DFT results

Compound & Case & Theory & Remark & Result \\
\hline
reaction Al(iPr-amd)* → Al* + iPr-amd* on Al/Cu-terminated η2-CuAl(001) (axes b < c < a) & iPr-amd: N,N'-diisopropylacetamidinate & rev-vdW-DF2 & this method puts whole depositions too far uphill & surface reaction energy ΔE, each adsorbate in its own cell -0.44 eV \\
MoF$_{6}$* + Si(CH$_{3}$)$_{3}$* → MoF$_{5}$* + SiF(CH$_{3}$)$_{3}$* on Mo(110) & - & r2SCAN+rVV10//rev-vdW-DF2 & this method puts whole depositions too far uphill; an adsorbed state has a lower form, perhaps behind a barrier & surface reaction energy ΔE, each adsorbate in its own cell -1.24 eV \\
elementary step CH$_{3}$CHCH$_{2}$* → CH$_{3}$CHCH* + H* on the Si-terminated (111) surface of CoSi$_{2}$ at a preadsorbed Si coverage of 16.1 nm⁻² & 1.12 nm² surface supercell & optB88-vdW//rev-vdW-DF2 & not checked against measurements & surface reaction energy ΔE, each adsorbate in its own cell 0.26 eV \\
dissociation step *N$_{2}$ → 2 *N on the (0001) facet of Ti$_{5}$Si$_{3}$ terminated by both Si and Ti & - & r2SCAN+rVV10//rev-vdW-DF2 & not checked against measurements; run without spin, with rev-vdW-DF2's change with spin added; the program warned about an electronic state; an adsorbed atom has sunk below the surface & surface reaction energy ΔE, each adsorbate in its own cell -6.39 eV \\
surface reaction cyclo[CH$_{2}$CH$_{2}$CH$_{2}$CH$_{2}$CH$_{2}$CH$_{2}$](ads) → cyclo[CH$_{2}$CH$_{2}$CH$_{2}$CH$_{2}$CH$_{2}$CH](ads) + H(ads) on Rh(100) & - & RPBE//rev-vdW-DF2 & not checked against measurements & surface reaction energy ΔE, each adsorbate in its own cell 0.38 eV \\
reaction HfCp2Cl2* + SiCl3* → HfCp2Cl* + SiCl4* on Si-terminated HfSi(210) (axes b < c < a) & - & optB88-vdW//rev-vdW-DF2 & this method puts whole depositions too far uphill & surface reaction energy ΔE, each adsorbate in its own cell 2.39 eV \\
amorphous Si$_{2}$N$_{2}$O with surface concentrations [NH$_{2}$] = 1.7 nm⁻², [OH] = 3.4 nm⁻² and [NH] = 3.4 nm⁻² & etch step (*O)SiF3 + HF(g) + HF(g) → *OH + HF(g) + SiF4(g) (HF breaking the last Si-O back bond, with a second HF as the proton's relay; once the site has reacted with 2 HF; the site also has a dative bond to *NH2), at the Si coordinated before reaction to three F (1.64, 1.64, 1.67 Å), one N (1.75 Å) and one O (1.77 Å), the 1.77 Å bond breaking, 1.18 nm² cell & RPBE//r2SCAN+rVV10 & not checked against measurements; its edge-sharing tetrahedra may be unusually reactive; one patch of a glass that a learned potential made; one site of one small amorphous model; the reference surface relaxed to a lower form; the surface is metastable, as it has a lower form & ΔE$_{rxn}$ with reactants and products at infinite separation -1.26 eV \\
amorphous La$_{2}$Si$_{2}$O$_{7}$ network & reaction La-O + H2S → La-SH + H-O of one molecule with one La-O bond, attack on the La of one LaO9 unit, at a 2.64 Å bond selected for a low-lying TS and product, leaving O shared by 3 La at 95° and 138° to that bond & PBE0-D3(BJ) on r2SCAN+rVV10 geometries & the same calculation in r2SCAN+rVV10 missed its lab check on reaction energies; a learned potential made the glass; other bonds change too; the search is unsure in glasses with a metal; the attacked bond doesn't fully break & reaction energy relative to the gas-phase molecule and the pristine glass (negative = exothermic) -1.30 eV \\
H-covered Ge(111) with one adatom bound to each topmost Ge & etch step H(g) → H (on the site's own Ge), with the surface's Ge-Ge (the named bond) parted (the first reaction of H• near the Ge-Ge back bond of (*Ge)2GeH2; once the site has reacted with 1 H2), 1.25 nm² supercell & RPBE//r2SCAN+rVV10 & not checked against measurements & ΔE$_{rxn}$ from isolated reactants to product -1.33 eV \\
surface decomposition of SiI$_{2}$* to SiI* + I* on the Si termination of Mo$_{5}$Si$_{3}$(110) & - & r2SCAN+rVV10//rev-vdW-DF2 & not checked against measurements & surface reaction energy ΔE, each adsorbate in its own cell -0.70 eV \\
dissociation of adsorbed SiH$_{2}$Cl$_{2}$ into adsorbed SiH$_{2}$Cl and adsorbed Cl on the Si-terminated (011) surface of IrSi (b < a < c setting) precovered with 19.1 Ir per nm² & 1.57 nm² surface supercell & RPBE//rev-vdW-DF2 & not checked against measurements; the surface itself rearranges; it may split as it lands; an adsorbed state may be short-lived & surface reaction energy ΔE, each adsorbate in its own cell -1.11 eV \\
surface decomposition of AlHF* to AlH* + F* on the Al termination of NiAl(100) & - & rev-vdW-DF2 & this method puts whole depositions too far uphill & surface reaction energy ΔE, each adsorbate in its own cell -0.28 eV \\